Calculated properties

tungsten mononitride (WN) [P63/mmc] was studied in r2SCAN+rVV10, where its electronic density of states near the Fermi level (within about 0.4 eV) equals 0.304 states/eV per atom.
Within GGA-PBEsol, CoCuFe4Ni2 [P4/mmm] (2/2 superlattice) is found to have an electronic density of states near the Fermi level (within about 0.4 eV) of 0.949 states/eV per atom, a degree of spin polarisation around EF of -50.59 % and a max. atomic spin moment ms of 2.639 μ_B.
Co2Ge3Ni2Si [Pm] (1/1 superlattice) was studied in LDA, where its electronic density of states near the Fermi level (within about 0.4 eV) equals 0.422 states/eV per atom.
MoNi6Sn [P21/m] (2/2 superlattice) was studied in GGA-PBEsol, where its electronic density of states near the Fermi level (within about 0.4 eV) equals 0.797 states/eV per atom.
MnNi3Al2Zn2 [P4/mmm] (4 + 4 superlattice) was studied in GGA-PBEsol, where its electronic density of states near the Fermi level (within about 0.4 eV) equals 0.512 states/eV per atom, its degree of spin polarisation around EF equals -16.07 % and its max. atomic spin moment ms equals 2.808 μ_B.
Within GGA-PBE, ReO3-type molybdic anhydride [Pm-3m] (remark: doubtful) is found to have an electronic density of states near the Fermi level (within about 0.4 eV) of 0.201 states/eV per atom.
Ag2Cu2NiPdSn2 [Pm] (3/3 superlattice) was studied in GGA-PBE, where its electronic density of states near the Fermi level (within about 0.4 eV) equals 0.444 states/eV per atom.
Within GGA-PBE, CoGe4Ni [P4/mmm] is found to have an electronic density of states near the Fermi level (within about 0.4 eV) of 0.394 states/eV per atom.
Ag3Au3Sn2 [P-6m2] was studied in r²SCAN (remark: doubtful: the average over energy may be far from the value at the Fermi level itself, and can even change the other way), where its electronic density of states near the Fermi level (within about 0.4 eV) equals 0.265 states/eV per atom.
Bi2FeO6Ru [R3] (1/1 superlattice) was studied in r²SCAN (remark: doubtful: the average over energy may be far from the value at the Fermi level itself, and can even change the other way), where its electronic density of states near the Fermi level (within about 0.4 eV) equals 0.489 states/eV per atom.
In experiments on Au (Fm-3m), the plasma energy is 9 eV (Drude, interband term separate). Within GGA-PBEsol, Au [Fm-3m] is found to have an electronic density of states near the Fermi level (within about 0.4 eV) of 0.295 states/eV per atom, an unscreened plasma energy averaged over polarisation directions of 8.683 eV and a ρ0λ averaged over transport directions of 8.679 10⁻¹⁶ Ω m².
MoS2Se2Ta [P-6m2] (2/2 superlattice) was studied in rev-vdW-DF2 (remark: doubtful), where its electronic density of states near the Fermi level (within about 0.4 eV) equals 0.361 states/eV per atom.
Within LAK, BiGa2In2P2Sb [P3m1] (1/1 superlattice) is found to have an electronic density of states near the Fermi level (within about 0.4 eV) of 0.186 states/eV per atom.
YFeCuNi3 [P-6m2] was studied in GGA-PBEsol, where its electronic density of states near the Fermi level (within about 0.4 eV) equals 0.860 states/eV per atom, its degree of spin polarisation around EF equals -41.37 % and its max. atomic spin moment ms equals 2.391 μ_B.
Mo2W [Fmmm] was studied in GGA-PBEsol, where its electronic density of states near the Fermi level (within about 0.4 eV) equals 0.589 states/eV per atom.
Within r²SCAN, CoNiSi4 [P4/mmm] is found to have an electronic density of states near the Fermi level (within about 0.4 eV) of 0.176 states/eV per atom.